Simulation summary

lead manganese tungstate (space group Fm-3m, No. 225) by r2SCAN meta-GGA → net spin moment 0.50 μ_B/atom
Co2 Rh1 Sc3 (space group I4/mmm, No. 139), I4/mmm order with 67% unlike pairs by r2SCAN meta-GGA → net spin moment 0.12 μ_B/atom
Mo2 O8 V1 (space group P-3m1, No. 164) by r2SCAN+rVV10 → net spin moment 0.09 μ_B/atom
Fe1 Ir4 La2 Si3 (space group P-4m2, No. 115) by r2SCAN meta-GGA (remark: not the ground state) → net spin moment 0.26 μ_B/atom
Ge1 Mn3 (space group Pm-3m, No. 221), spins up-up-down by DFT-LDA → net spin moment 0.33 μ_B/atom; vs experiment: Ge1 Mn3 (D0_22, I4/mmm): saturation moment per atom 0.23 μB (298 K, composition Mn3.4Ge)
YbFe2Ge2 (space group I4/mmm), spins ferromagnetic by r2SCAN+rVV10 → net spin moment 0.99 μ_B/atom
I1 La1 Ni1 O6 (space group P312, No. 149) by mBEEF → net spin moment 0.22 μ_B/atom
Ga1 Mn6 Pb5 Zr1 (space group P-6m2, No. 187), on the lattice of ZrMn6GaGe5 by DFT (PBEsol) → net spin moment 0.85 μ_B/atom
YFeO3 (space group P4mm) by DFT (PBEsol) (remark: not the ground state) → net spin moment 0.88 μ_B/atom
OsTlBr6 (space group R-3m), on the lattice of OsTlCl6 by DFT (PBEsol) → net spin moment 0.00 μ_B/atom
Fe4CoGa5 (space group P4/mmm) by rMS-RPBEl → net spin moment 0.22 μ_B/atom
Co2 Si2 U1 (space group Fmmm, No. 69) by HSE06 hybrid DFT (remark: doubtful: the run may have ended in a false, metastable or unconverged electronic or spin state) → net spin moment 0.00 μ_B/atom